DFT results

RuOF* → RuO* + F* on Ru(0001) precovered with 5.9 N/nm², 1.02 nm² cell / optB88-vdW//rev-vdW-DF2 (remark: this method puts whole depositions too far uphill) / reaction energy (each species adsorbed separately) -0.18 eV
SiFCH₃(ads) → CH₃(ads) + SiF(ads) on Mo₃Si(110) with Si termination / r2SCAN+rVV10//rev-vdW-DF2 (remark: not checked against measurements) / reaction energy (each species adsorbed separately) 0.15 eV
the reaction SiF(CH3)3* → SiF(CH3)2* + CH3* on Mo(110) / r2SCAN+rVV10//rev-vdW-DF2 (remark: not checked against measurements) / reaction energy (each species adsorbed separately) -1.15 eV
the reaction Rh(chd)* + O* → Rh(cyclo[CH2CHCHCHCHCH])* + OH* on Rh(111), chd: 1,3-cyclohexadiene / rev-vdW-DF2 (remark: this method puts whole depositions too far uphill) / reaction energy (each species adsorbed separately) -0.16 eV
amorphous SiOₓ with x = 1.5 (modelled as Si44O66), reaction Si-Si + NH3 → Si-NH2 + H-Si of one molecule with one Si-Si bond, at one 2.42 Å bond picked for a low transition state, with the attacked Si bonded to 2 O and 2 Si, and the leaving Si to 2 O and 2 Si at angles of 101°, 105° and 125° to the bond / r2SCAN+rVV10 (remark: this method missed its lab check on reaction energies; the glass is a bond-switching model) / reaction energy (from the free gas and the empty glass, negative if favourable) -0.38 eV
otherwise clean Si(001)-(2×1) with rebonded SB step edges, reaction H* + H* → H2(g) (recombinative desorption) at two neighbouring rebonded atoms at a step's foot (Si-H and Si-H), 4.73 nm² cell / r2SCAN+rVV10 (remark: not checked against measurements; a structure isn't fully relaxed; other bonds change too; the steps were kept buckled, though a level form with spins is lower in some methods) / reaction energy (to the separated products) 2.30 eV
amorphous SiCN:H with a hydrogen content of 39 at.% (simulation cell Si₃₆N₂₂C₂₈H₅₄), reaction Si-C + CH3OH → Si-OCH3 + H-C of one molecule with one Si-C bond, at one 1.92 Å bond picked for a low transition state, with the attacked Si bonded to 2 N and 2 C, and the leaving C to 1 H and 3 Si at angles of 93°, 102° and 146° to the bond / r2SCAN on r2SCAN+rVV10 geometries (remark: the same calculation in r2SCAN+rVV10 missed its lab check on reaction energies; the glass is a bond-switching model) / reaction energy (from the free gas and the empty glass, negative if favourable) -0.77 eV
hydroxylated (0001) surface of α-Al₂O₃ with a bridging OH density of 15.3 nm⁻², reaction O-H* + Mo(NtBu)2(NMe2)2 → O-Mo(NtBu)2(NMe2)* + HNMe2 (first ligand exchange), 1.37 nm² cell / ωB97M-V//r2SCAN+rVV10 (remark: not checked against measurements; other bonds change too) / reaction energy (from the separated reactants to the separated products) -1.57 eV / reaction energy (from the separated reactants to the adsorbed products, before desorption) -0.69 eV
α-cristobalite SiO₂(101) with 4.9 single Si-OH groups per nm², reaction O-Hf(NEtMe)3* → O-HfH(NEtMe)2* + MeN=CHMe (β-hydride elimination; following O-H* + Hf(NEtMe)4 → O-Hf(NEtMe)3* + HNEtMe; the grafted Hf is bonded to one O and one OH of the surface), 1.63 nm² cell / ωB97M-V//r2SCAN+rVV10 (remark: not checked against measurements) / reaction energy (to the separated products) 2.24 eV / reaction energy (to the separated products, at the best site found) 2.12 eV / reaction energy (to the adsorbed products, before desorption) 1.26 eV / desorption energy of the gaseous product 0.98 eV
SiH₃I* → SiH₃* + I* on Si-terminated TiSi(210) (b < c < a) / RPBE//rev-vdW-DF2 (remark: not checked against measurements) / reaction energy (each species adsorbed separately) -0.06 eV
Cl-terminated Ge(111), reaction SiH3(g) + Cl* → SiH3Cl(g) (abstraction by a radical) at a surface Ge atom, 1.25 nm² cell / HSE06-D3(BJ)//r2SCAN+rVV10 with a CCSD(T) cluster correction (remark: not checked against measurements; its electronic state is in doubt) / reaction energy (from the separated reactants to the adsorbed products, before desorption) -1.46 eV / desorption energy of the gaseous product 0.36 eV
the reaction SiCl3OH* → SiCl3* + OH* on Si-terminated Mo5Si3(110) / r2SCAN+rVV10//rev-vdW-DF2 (remark: not checked against measurements) / reaction energy (each species adsorbed separately) -0.72 eV